Computed values

1. CaZnSn (P63/mmc): r²SCAN density 4.96 g cm⁻³, energy above the lowest-energy combination of other phases 24 meV atom⁻¹, cohesive energy 2.82 eV/atom, density of states at the Fermi level 0.09 per eV per atom